formula & space group & functional & enthalpy of formation [eV/atom] \\
\hline
Mn$_{2}$RuGaN & #123 & DFT-r2SCAN & -0.27 \\
MnCu$_{14}$Ge & #123 & DFT-HSE06 & -0.01 \\